Pb2SnTiS6 (Amm2, orthorhombic); DFT (PBEsol); electron effective mass 1.12 electron masses
InGaZnO4 (R3m, rhombohedral), +1% biaxial strain parallel to (0001); DFT (PBE); strain normal to the (0001) plane -0.948 %
TiTaRu2 (Fm-3m, cubic), under an applied pressure of 6 GPa; DFT (PBE); lattice constant a 6.206 Å; density 11.98 g/cm³; mean distance to the nearest neighbour 2.687 Å; shortest distance from Ti to its first shell of neighbours 2.687 Å; longest distance from Ti to its first shell of neighbours 2.687 Å; change in volume -2.402 %
tetragonal CuI, +2% strain applied along the [110] axis; PET-OMAD-S+D3(BJ) (machine-learned potential); energy relative to the unstrained cell 0.492 meV/atom; uniaxial stress, positive in tension 0.340 GPa
B2 RuAl (Pm-3m, cubic); DFT (r2SCAN); bulk modulus 222 GPa; vs expt.: bulk modulus 208 GPa
AlGa2P3 (I-4m2, tetragonal), +2% biaxial strain parallel to (001); mBJ; calculated smallest direct gap 2.283 eV
Cu2GeO4 (I-42m); DFT (r2SCAN); volume 12 Å³ per atom
Hg2MgSTe2 (Imm2, orthorhombic), under uniaxial strain of +2% in the [100] direction, other dimensions fixed; DFT (PBEsol); lowest optical phonon at the zone centre (negative if imaginary) 17.25 cm⁻¹
CdSnS3 (R32, rhombohedral), [0001]–[11-20] shear strain: +3%; DFT (PBEsol); energy relative to the unstrained cell 1.130 meV/atom; shear stress 0.543 GPa
ordered Sn0.1Si0.9 (R3m, rhombohedral), [11-20]–[0001] shear strain: +0.75%; GFN1-xTB (tight binding); energy relative to the unstrained cell 0.136 meV/atom; shear stress 0.253 GPa
ordered NbAs0.25P0.75 (Fdd2, orthorhombic); DFT (PBE); calculated band gap 0.0 eV
W (Im-3m); DFT (r2SCAN); density of states within about 0.2 eV of the Fermi level 0.387 states/eV per atom; mean Fermi velocity 8.442 10⁵ m/s; shear modulus (Hill average) 161.5 GPa; Young's modulus (Hill average) 414.8 GPa; elastic constant C11 555.4 GPa; elastic constant C12 202.8 GPa; vs expt.: shear modulus 148 GPa (approximate, sample dependent), Young's modulus 400 GPa (bcc), C11 517 GPa (bcc, single crystal), C12 204.37 GPa (cubic, single crystal, 297 K)
RbCaBr2I (Pmma); MACE-MPA-0 (machine-learned potential); volume 41 Å³ per atom
hexagonal BN, +0.75% strain applied along the [1-100] axis; DFT (LDA); calculated band gap 3.4 eV; vs expt.: unstrained BN (h-BN, P63/mmc): band gap 5.9 eV (approximate)
AgPtCrF6 (P31c, trigonal); PBE+U; largest spin moment on one atom 2.960 μB
CaI2, sheet; DFT (r2SCAN); electron effective mass 0.65 electron masses